First-principles data

formula; symmetry; case; functional; static permittivity, as AMSET was given it; polar phonon's effective energy [meV]
rock-salt calcium selenide; -; temperature: 300, carriers: holes, doping: 19; phonons at Γ and the response to a field (r²SCAN+rVV10); 10.7; 33
rhombohedral AlGeTe; R3̄m; temperature: 300, carriers: holes, doping: 19; phonons at Γ and the response to a field (r²SCAN+D4); 10.0; 35